Calculated properties

At the r2SCAN level, a Cd-for-Ag substitution (Cd(Ag)) (next to 8 Ag and 4 Sn) in Ag7In2Ga2Sn (space group #65) (sublattice concentration 1/14) shows a lattice parameter a of 5.815 Å, a unit-cell edge length b of 6.215 Å, a length of lattice vector c of 13.04 Å, a doped-site bond distance d_avg, averaged over the 12 nearest neighbours of 3.031 Å and a ΔV/V (per-atom volumes) of 0.989 %.
According to HSE06, a Mg-for-Nb substitution (Mg(Nb)) in CrB-type niobium monoboride (sublattice concentration 1/14) has an energy of substitution of 2.8 eV.
According to LDA, As substituting for S (site 2 of 3) in Cd4S3Te (space group R3m) (1 in 12) (remark: doubtful: the moment doesn't fit the electron count, so bands are partly filled on this k-mesh) has a net magnetic moment of the simulation cell (spin only) of 0.560 Bohr magnetons and a highest spin moment of any atom of 0.057 Bohr magnetons.
At the r2SCAN+SOC level, a (10-10)-oriented surface of Pd6SnSb2 (space group #189) (12.9 Å thin film) shows a surface energy σ of 1.0 J/m².